Computed values

Crystal & Case & Functional & Remark & Result \\
\hline
amorphous InGaZnO4 & O atom (bonded to 2 In, 1 Ga and 1 Zn at 1.91 to 2.25 Å), defect-free, quenched sample 2 & LAK on r2SCAN geometries & such values missed their lab check; a learned potential made the glass & ¹⁷O quadrupole coupling C_Q (eQV_zz/h) -2.37 MHz \\
amorphous phase of In-Ga-Zn-O with 2:1:1 cation stoichiometry & O atom (bonded to 2 In and 2 Zn; 2.88 Å from the defect) at an O vacancy holding one H (charge -1; as H on metal; the missing O was bonded to 2 In and 1 Ga; nearest metals In at 1.9 Å, Ga at 2.1 Å, In at 2.3 Å, Zn at 2.7 Å and Zn at 3.2 Å) & r2SCAN & such values missed their lab check; a learned potential made the glass; it may ionize in a larger cell; metals trap two of the electrons, and in HSE06 such forms are almost never as stable as charge +1 & ¹⁷O quadrupole coupling C_Q (eQV_zz/h) 1.94 MHz; electric field gradient asymmetry parameter 0.33 \\